We ran r²SCAN+rVV10 on the reaction O-Mo(NtBu)2(NMe2)* + H2O → O-Mo(NtBu)2(OH)* + HNMe2 (co-reactant's ligand exchange; following O-H* + Mo(NtBu)2(NMe2)2 → O-Mo(NtBu)2(NMe2)* + HNMe2; the grafted Mo is bonded to one O of the surface) on α-cristobalite SiO2(101) terminated by 4.9 non-geminal single silanol groups per nm² (1.63 nm² cell) and found that its ν_i(TS), lower bound is 706 cm-1.

When the aqueous conversion of [FeCl3(H2O)2]⁻ (trigonal bipyramidal, quintet) to [FeCl3(H2O)3]⁻ (octahedral, quintet) (balanced by liquid water) is calculated with PBE0-D3(BJ)/SMD//B3LYP-D4 with no outer waters (remark: not checked against measurements), the standard Gibbs energy change (ΔG°, 25 °C) is 24.2 kJ mol⁻¹.

We ran DFT-HSE06 on yttrium replacing cerium (YCe) in ceria (CeO2) (space group No. 225) (remark: not checked against measurements) and found that its highest stable charge state is 3 e and its q_min (lowest stable charge state) is -1 e.

We ran transition-state theory on HSE06-D3(BJ)//r²SCAN+rVV10 on the reaction [C5H7O2]* + Ru(cymene)(chd) → [C5H7O2]Ru(cymene)* + chd (Ru(cymene)(chd) = (1,3-cyclohexadiene)(p-cymene)ruthenium) at a full inhibitor layer of acetylacetone (enol) (bound by Hacac + NH2* → C5H7O2* + NH3; 3.4 per nm²) on a-Si3N4 with an areal density of 4.3 per nm² for NH2 and 4.3 per nm² for NH (1.16 nm² cell, gas at 10 Pa) (remark: not checked against measurements; its edge-sharing tetrahedra may be unusually reactive; no saddle was found; one patch of a glass that a learned potential made; the products lie above the transition state; the slab has a lower form; with estimated vibrations) and found that its log₁₀ of the net reaction rate per surface site (s⁻¹) at 150 °C, side reactions ignored is -27.8, its log₁₀ of the net reaction rate per surface site (s⁻¹) at 250 °C, side reactions ignored is -22.5 and its log₁₀ of the net reaction rate per surface site (s⁻¹) at 350 °C, side reactions ignored is -18.9.